First-principles data

Mg30ZnCoO32 (#123) / HSE / theoretical energy gap: 4.71 eV
Li2CeSc2Se6 (#12) / r²SCAN / principal component of the electric field gradient at the scandium site: 0.62 ×10²¹ V/m² / η of the EFG at Sc: 0.01 / modulus of the scandium nuclear quadrupole coupling e²Qq/h: 3.31 MHz / max. NQR freq. (Sc): 0.710 MHz
MnNi4Pt5 (#47) / r²SCAN / shortest Ni–Pt distance: 2.61 Å / shortest Mn–Pt distance: 2.67 Å
Pt6In2B (Fm-3m) / r²SCAN / average Bader volume of Pt: 17.8 Å³ / average Bader volume of In: 13.8 Å³ / average Bader volume of B: 5.0 Å³
MgMn2SnO6 (#146) / r²SCAN+U / second-order elastic constant C15: -1.1 GPa
MgPt5Zn2 (#139) / r²SCAN / partial DOS of Pt 5d states at E_F per eV and Pt atom: 0.56 / partial DOS of Zn 3d states at E_F per eV and Zn atom: 0.012
Ag2Au3Ge (#11) / r²SCAN / ε_2 at 3 eV excluding the intraband (Drude) term: 10 / ε_2 at 5 eV excluding the intraband (Drude) term: 5.1
Zn2Ni3O8 (#186) / r²SCAN+U / second-order elastic constant C11: 341 GPa / second-order elastic constant C12: 150 GPa / second-order elastic constant C13: 118 GPa / second-order elastic constant C33: 211 GPa / second-order elastic constant C44: 47.9 GPa
CdZn3Se4 (#115) / r²SCAN+rVV10 / splitting of the top two valence bands: 0.00 eV
Cs2NaCrCl6 (#225) / HSE / theoretical minimum direct band gap: 3.87 eV
Ba3Zn2As4 (#12) / r²SCAN+rVV10 / As 4p orbital occupancy per atom: 4.6 / normalized first moment of the occupied As 4p projected density of states about E_F: -2.31 eV
Ra2CuScO4 (#123) / r²SCAN / electron density-of-states effective mass: 4.3 m₀ / N_c at 300 K: 2.2e+20 per cm³ / energy separation to the next conduction band: 0.00 eV / hole effective mass: 4.0 m₀ / hole density-of-states effective mass: 10 m₀ / VB effective density of states at 300 K: 8.3e+20 per cm³
Fr2NiP2 (#63) / HSE / theoretical minimum direct band gap: 1.92 eV / theoretical electronic band gap E_g with SOC included: 1.51 eV / theoretical direct band gap with SOC: 1.89 eV
Ni3As (#82) / r²SCAN / volume-normalised absorption cross-section of a small spherical particle in water over 400–700 nm: 18 μm²/μm³ / volume-normalised absorption cross-section of a small spherical particle in water over 700–1350 nm: 5.1 μm²/μm³
Mg2FeRuAs2 (#12) / r²SCAN / density of states at the Fermi energy: 0.45 per eV per atom
V6WRh (#65) / r²SCAN / second-order elastic constant C44: 107 GPa / second-order elastic constant C55: 59.5 GPa / second-order elastic constant C66: 46.1 GPa